Calculated properties

Crystal; System; Theory; Remark; ΔE_B(O 1s) with respect to the pristine-film O average [eV]
amorphous InGaZnO4 generated with a cooling rate of 270 K/ps; "O atom (neighbours Ga at 1.82 Å (which has 3 O), Ga at 1.82 Å (5 O), In at 2.54 Å (6 O); 2.67 Å from the defect) at an O vacancy holding one H (charge -1; as H on metal; the missing O was bonded to 1 In and 2 Ga; nearest metals Ga at 1.7 Å, Ga at 1.8 Å, In at 2.5 Å, Ga at 3.4 Å and Zn at 3.4 Å)"; r2SCAN ΔSCF; "not checked against measurements; a learned potential made the glass; metals trap two of the electrons, and in HSE06 such forms are almost never as stable as charge +1; includes a lasting rearrangement of the glass; without the cell's charged background, about 0.2 eV higher per unit of positive charge"; -0.22